Calculated properties

Formula, Symmetry, measured, Theory, Remark, Result
"P4/mbm Ta3B2(100) on Imma SiB3(010), fit 2", -, -, r²SCAN+rVV10 with HSE06 band edges, this method failed a lab check: a barrier's change between two metals on one substrate, Ec − EF at the interface 0.406 eV; EF − Ev at the interface 1.78 eV
NiMn3Hf2, No. 166, -, r2SCAN, -, E_form -0.26 eV atom⁻¹
L12 Al3Sc, -, "shear modulus = 68 GPa (L1_2, 298 K), Young's modulus = 166 GPa (L1_2, 298 K)", r2SCAN, -, modulus of rigidity (G) 80 GPa; elastic modulus (E) 188 GPa
"Zr3O (0001)/magnesium bromide (0001) junction, coincidence cell 2", -, -, r²SCAN+rVV10, -, shortest nearest-neighbour distance across the interface 3.27 Å; dipole potential step across the interface 1.25 eV
PbZrO3/PbHfO3 on NdScO3(001), -, -, a dielectric-dependent hybrid with spin–orbit coupling, this method failed a lab check: barrier for electrons, electron barrier from PbZrO3 into PbHfO3 -0.330 eV
CaGa2As2 (10-14) contacted by nickel monosilicide (111), -, -, r²SCAN+rVV10 with HSE06 band edges, this method failed a lab check: a barrier's change between two metals on one substrate, Ec − EF at the interface 0.756 eV; EF − Ev at the interface -0.353 eV
CuZrGeAs, No. 129, -, r2SCAN, -, bulk modulus 126 GPa
I4/mmm TiAl3(112) on I41/a CaMoO4(001), -, -, r²SCAN+rVV10 with HSE06 band edges, this method failed a lab check: a barrier's change between two metals on one substrate, Ec − EF at the interface 0.650 eV; EF − Ev at the interface 4.17 eV
calcium iodide (0001)/lithium oxide (111) junction, -, -, r²SCAN+rVV10, -, work of separation W_sep 0.211 J/m²; shortest nearest-neighbour distance across the interface 2.99 Å; dipole potential step across the interface 0.0185 eV
I4/mmm TaNi2(110) on P63/m Si3N4(0001), -, -, r²SCAN+rVV10, this method failed a lab check: work of separation, work of separation W_sep 4.13 J/m²
niobium dioxide (100) on magnesium heptaboride (011), -, -, r²SCAN+rVV10 with HSE06 band edges, -, hole barrier from NbO2 into MgB7 -0.0615 eV; electron barrier from MgB7 into NbO2 -0.698 eV
"barium orthoplumbate (110) on silicon (110), coincidence cell 2", -, -, r²SCAN+rVV10 with HSE06 band edges, -, hole barrier from Ba2PbO4 into Si -1.59 eV; electron barrier from Si into Ba2PbO4 -0.301 eV